Simulation summary

## beta-Si3N4, Ti_Si-P_Si, charge state -2, C1 symmetry
r2SCAN meta-GGA results
bond length P-N (the shortest at the defect): 1.660 Å
net spin moment: 1 μB